Computed values

At the LDA level, a neutral Y-on-Sc antisite in YScIn2N4 [P2/m] (32-atom cell) shows a calculated widest gap near the Fermi level of 1.791 eV and a calculated gap between filled and empty levels of 1.791 eV.

At the PBEsol level, a neutral Zn-site vacancy (3-fold site) in rhombohedral magnesium zinc tungsten oxide MgZn₂WO₆ [No. 146] (calculated in a cell of 40 atoms) shows a net spin moment of the cell of 2 μB and a largest spin moment on one atom of 0.299 μB.